r2SCAN predicts that YZn3 on Ge(110) has an interface energy of 0.24 J/m2. r2SCAN+rVV10 with HSE06 band edges predicts that the ZnTe(100)/AlSb(100) interface, lattice match 2 (remark: this method missed its lab check) has a CBO (ZnTe relative to AlSb) of 0.49 eV.